- the 180° domain wall on (31-40) in wurtzite MgS, an IDB* with a kink every 3½ cells, whose step moves those kinks: HSE06 on r2SCAN+rVV10 geometries (remark: not checked against measurements; small changes of the gap are unreliable) computed band-gap energy (of a single domain, on the supercell's k-mesh) 4.52 eV, computed band-gap energy (with the walls, on the supercell's k-mesh) 4.47 eV, ΔE_VBM relative to a single domain 0.06 eV, CBM relative to the single-domain CBM 0.01 eV
- P42/nmc tetragonal ZrO2, Ba on 6.25% of cation sites, compensating O vacancies on 3.12% of O sites, stress-free, one quasi-random Zr30Ba2O62 cell: r2SCAN+rVV10 (remark: not checked against measurements; the tetragonal cell is distorted, and is tetragonal only on average) computed band-gap energy (counting any defect levels) 4.18 eV
- wz-AlN:Ca,Si with 25% Ca and 25% Si as percentages of all cation sites, stress-free, one quasi-random Al24Ca12Si12N48 cell: HSE06 (remark: this method missed its lab check) computed band-gap energy (counting any defect levels) 3.39 eV
- polar Pca2₁ phase of Hf0.5Zr0.5O2 with 6.25 cat.% La and compensating vacancies on 1.56% of O sites, (111) film at -1% biaxial strain, one quasi-random Hf15Zr15La2O63 cell, uniform polarization reversal with the polar and spacer layers swapping roles: HSE06 on r2SCAN+rVV10 geometries computed band-gap energy (at the transition state) 5.41 eV
- Li/Ga co-doped rocksalt ZnO with 4.17% Li and 4.17% Ga on the cation sites, stress-free, one quasi-random Zn44Li2Ga2O48 cell: HSE06 on r2SCAN+rVV10 geometries (remark: this method missed its lab check) computed band-gap energy (counting any defect levels) 2.84 eV
- rutile TiO2 supercell (8 formula units) with 1 Hf substituting for Ti, (110) film clamped to the lattice of RuO2, space group Cm: HSE06 on r2SCAN+rVV10 geometries (remark: not checked against measurements; for one orientation of the dopants; its symmetry isn't settled) computed band-gap energy 3.58 eV
- rutile-structured TiO2 with 2 aluminum substituted for titanium and 1 missing oxygen atom per 16 formula units, lowest arrangement found, (101) film strained 50% of the way to the lattice of SnO2, space group P1: DD-PBE0 on r2SCAN+rVV10 geometries (remark: not checked against measurements; the rutile cell can't hold a distortion that may lower it; for one orientation of the dopants) computed band-gap energy 3.47 eV
- tetragonal (P42/nmc) HfO2 with Al on 12.5% of the cation sites and compensating vacancies on 3.12% of the O sites, with the dopants filling adjacent cation planes in turn, normal to the polar phase's b axis, stress-free, Hf28Al4O62 cell: HSE06 (remark: not checked against measurements; the tetragonal cell is distorted, and is tetragonal only on average) computed band-gap energy (counting any defect levels) 5.89 eV
- P42/nmc tetragonal Hf0.75Zr0.25O2, Sc on 6.25% of cation sites, compensating O vacancies on 1.56% of O sites, stress-free, one quasi-random Hf23Zr7Sc2O63 cell: PBEsol (remark: not checked against measurements) computed band-gap energy (counting any defect levels) 4.19 eV
- layered hexagonal (held flat) Al0.67Sc0.33N with La on 16.7% of the cation sites, clamped to the wurtzite phase's (0001) plane at -1% biaxial strain, one quasi-random Al24Sc16La8N48 cell: HSE06 on r2SCAN+rVV10 geometries (remark: this method missed its lab check) computed band-gap energy (counting any defect levels) 2.32 eV
- MoOBr4 (space group P-1, triclinic): optB88-vdW//rev-vdW-DF2 (remark: has imaginary modes; on a k-mesh that can miss the band edges) computed band-gap energy 0.72 eV
- antipolar Pbca phase of HfO2 with Ba substituted on 9.38% of the cation sites and 4.69% of the O sites vacant for charge compensation, stress-free, one quasi-random Hf29Ba3O61 cell: PBEsol (remark: not checked against measurements) computed band-gap energy (counting any defect levels) 3.75 eV
- non-polar orthorhombic (Pbcn) HfO2 with Ce on 6.25% of the cation sites, with the dopants filling adjacent cation planes in turn, normal to the polar phase's c axis, stress-free, Hf30Ce2O64 cell: HSE06 on r2SCAN+rVV10 geometries (remark: not checked against measurements) computed band-gap energy (counting any defect levels) 4.24 eV
- tetragonal (P42/nmc) ZrO2 with Al on 12.5% of the cation sites, Si on 6.25% of the cation sites and compensating vacancies on 3.12% of the O sites, stress-free, one quasi-random Zr26Al4Si2O62 cell: HSE06 on r2SCAN+rVV10 geometries (remark: not checked against measurements) computed band-gap energy (counting any defect levels) 5.41 eV
- 3.12 cat.% La + 3.12 cat.% Al co-doped tetragonal Hf0.5Zr0.5O2 (P42/nmc) with compensating O vacancies on 1.56% of O sites, stress-free, one quasi-random Hf15Zr15LaAlO63 cell: HSE06 (remark: not checked against measurements; the tetragonal cell is distorted, and is tetragonal only on average) computed band-gap energy (counting any defect levels) 5.65 eV
- polar Pca2₁ phase of ZrO2 with 3.12 cat.% Ca and compensating vacancies on 1.56% of O sites, stress-free, one quasi-random Zr31CaO63 cell, lowest unconstrained path found for polarization reversal in 32 formula units: HSE06 on r2SCAN+rVV10 geometries computed band-gap energy (at the transition state) 5.45 eV